Computed values

CoGe2 (space group P4_2/mnm, tetragonal) (+3% biaxial strain parallel to (001)) was studied in HSEsol+SOC, where its density of states within about 0.2 eV of the Fermi energy equals 0.341 states/eV per atom, its E(ε) − E(0) equals 17.44 meV/atom and its mean in-plane stress σ∥ (positive = tensile) equals 5.755 GPa.
Within HSE03+SOC, Au2CuSn4 (space group R-3m, rhombohedral) is found to have a density of states within about 0.2 eV of the Fermi energy of 0.357 states/eV per atom.